First-principles data

According to r2SCAN+rVV10, BaMgCl4 (space group I41/a) has a calculated VBM–CBM gap of 6.05 eV.
According to r²SCAN, ThSiO₄ (thorium orthosilicate) (space group P2₁/c) has a lattice contribution to the thermal conductivity along a at 300 K (Boltzmann transport, r2SCAN functional) of 4.35 W/m·K, a κ_lat,b (300 K, BTE, r2SCAN) of 3.68 W/m·K, a κ_L along c at 300 K (r2SCAN-BTE) of 4.05 W/m·K, a phonon mean free path at 50% cumulative lattice thermal conductivity at 300 K (BTE, r2SCAN) of 27.2 nm, a directionally averaged lattice thermal conductivity κ_l at 300 K for a monoisotopic composition (Peierls–Boltzmann equation, r2SCAN) of 3.86 W/m·K and a four-phonon contribution to the total scattering rate of heat-carrying phonons at 300 K (BTE, r2SCAN) of 5.4 %.
At the r²SCAN level, AlInSeS₂ (space group Cc) shows a ΔH_f of -0.96 eV atom⁻¹.
According to r²SCAN, the (111) SnV₃ surface (space group Pm3̄n) has an E_vac − E_F of 4.08 eV.
According to r²SCAN, Zr₃Y₅N₈ (space group R3̄m) has a ΔH_f of -1.97 eV atom⁻¹.
According to Slack's formula on r2SCAN's elastic constants, scheelite zirconium germanate has a κ_L (Slack, 300 K) of 10.71 W/m·K.
According to phonons alone in r2SCAN, at 300 K, Zr4InC2 (space group Cmcm) has an electronic mean free path ℓ at T = 300 K calculated with r²SCAN of 4.9 nm.
According to fully quasi-harmonic phonons in HSE06 (with r2SCAN's k-mesh correction), LiNb₃O₈ (lithium triniobate) (space group P2₁/c) has a mean linear thermal expansivity at T = 300 K from fully quasi-harmonic HSE06 phonons of 12.1 ppm/°C.
According to GGA-PBEsol, CuV₂O₆ (copper metavanadate) (space group P1̄) has a net spin moment of 0.00 μB per atom.
At the r²SCAN level, Ga₃Co₂Mn (space group P4/mmm) shows a density of 8.52 g/cm³, an energy above the convex hull of competing phases of 51 meV atom⁻¹, a crystal binding energy relative to isolated atoms of 3.71 eV atom⁻¹ and a DOS at E_F of 0.44 per eV per atom.
According to r²SCAN, VTi₂ (space group I4/mmm) has a B_0 of 114 GPa.
According to Boltzmann equation in the hybrid HSE06, Mg2InSbO6 (space group R3) has a ratio of largest to smallest principal lattice thermal conductivity at 300 K from the phonon Boltzmann equation at the HSE06 level of 1.09, a κ_L along the lowest-κ direction at 300 K (HSE06, BTE) of 10.31 W/m·K, a mean phonon Γ/ω (HSE06, 300 K) of 1.2 % and a HSE06-BTE ⟨κ_l⟩ at 300 K of 10.64 W/m·K.
At the Ziman's formula (on r2SCAN's electron-phonon coupling, with PBEsol's spin-orbit correction) level, HfSiS (space group P4/nmm) shows a phonon-limited TCR at 300 K (r2SCAN, including any SOC correction) of 0.413 % per K.
According to r²SCAN, the (112̄0) PbBAsO₅ surface (space group P3₁) has an E_surf of 0.42 J m-2.
At the r2SCAN+rVV10 level, Ba6BiP3 (space group Pmn21) shows a V/N of 40.7 A^3/atom.
At the HSE level, Mg₅SeS₄ (space group I4/mmm) shows a net spin moment of 0.00 μB per atom.